[r²SCAN+rVV10] Tl2Sc2SnS6 [C2/m]: mean Bader charge (Tl) = 0.65 e, mean Bader charge (Sc) = 1.88 e, mean Bader charge (Sn) = 1.71 e, mean Bader charge (S) = -1.13 e
[DFT-r2SCAN] Ag4TeSe5 [I4/m]: mean Bader charge (Ag) = 0.42 e, mean Bader charge (Te) = 0.76 e, mean Bader charge (Se) = -0.49 e
[r²SCAN+rVV10] C6H6BrCdNO3 [P-1]: mean Bader charge (N) = -1.34 e, mean Bader charge (H) = 0.28 e, mean Bader charge (Cd) = 1.25 e, mean Bader charge (C) = 0.46 e, mean Bader charge (O) = -1.24 e, mean Bader charge (Br) = -0.60 e
[DFT-r2SCAN] RhZn3 [P6_3/mmc]: mean Bader charge (Rh) = -0.71 e, mean Bader charge (Zn) = 0.24 e
[DFT-r2SCAN] Sr2Au6ZnSn [C2/m]: mean Bader charge (Sr) = 1.50 e, mean Bader charge (Au) = -0.64 e, mean Bader charge (Zn) = 0.46 e, mean Bader charge (Sn) = 0.39 e
[DFT-r2SCAN] Sc3Mg2Cu2 [Cmmm]: mean Bader charge (Sc) = 1.11 e, mean Bader charge (Mg) = -0.12 e, mean Bader charge (Cu) = -1.55 e
[DFT-r2SCAN] Pt3B [P2221]: mean Bader charge (Pt) = -0.17 e, mean Bader charge (B) = 0.52 e
[DFT-r2SCAN] Ba3Cu4Zn2 [C2/m]: mean Bader charge (Ba) = 1.09 e, mean Bader charge (Cu) = -0.66 e, mean Bader charge (Zn) = -0.32 e